Computed values

rev-vdW-DF2 run on Al(Me-amd)(CH3) adsorbed on Al-terminated θ-CuAl2(001) precovered with 8.2 N per nm², 1.46 nm² cell, Me-amd: N,N'-dimethylacetamidinate (remark: the surface itself rearranges; the search may have missed a lower arrangement of the layer; may include a further rebuilding of the surface) finished: shortest aluminum-aluminum bond from adsorbate to surface = 2.98 Å, shortest N–Al bond length between adsorbate and surface = 1.95 Å, shortest C–Al bond length between adsorbate and surface = 2.10 Å, longest Al-C bond length in the adsorbate = 2.54 Å, longest Al-N bond length in the adsorbate = 1.99 Å, longest C-N bond length in the adsorbate = 1.54 Å
rev-vdW-DF2 run on surface-bound Al(N(CH3)2)3Cl on Al3Ta(110) with aluminum termination finished: shortest aluminum-aluminum bond from adsorbate to surface = 3.06 Å, shortest N–Al bond length between adsorbate and surface = 2.04 Å, longest Al-N bond length in the adsorbate = 2.05 Å, longest C-N bond length in the adsorbate = 1.50 Å, d(Al–Cl) in the adsorbate = 2.21 Å
rev-vdW-DF2 run on Al(CH3CH(CH2)CH3)2(Me-amd)(ads) on Al3Sc(111) (Al/Sc termination), Me-amd: N,N'-dimethylacetamidinate finished: shortest aluminum-aluminum bond from adsorbate to surface = 2.84 Å, shortest Al–Sc bond length between adsorbate and surface = 3.10 Å, shortest N–Al bond length between adsorbate and surface = 2.01 Å, shortest N–Sc bond length between adsorbate and surface = 2.43 Å, longest Al-C bond length in the adsorbate = 2.03 Å, longest C-C bond length in the adsorbate = 1.54 Å
rev-vdW-DF2 run on AlH3(N(CH3)3) adsorbed on Al-terminated RuAl(100) precovered with 14.9 Al per nm², periodic surface cell of 1.07 square nanometres (remark: a bond is so stretched that an adsorbate may be little more than its pieces; an adsorbed state may be short-lived; the layer is metastable) finished: shortest aluminum-aluminum bond from adsorbate to surface = 2.66 Å, shortest H–Al bond length between adsorbate and surface = 1.62 Å, d(Al–N) in the adsorbate = 2.13 Å, d(C–N) in the adsorbate = 1.48 Å, d(Al–H) in the adsorbate = 1.61 Å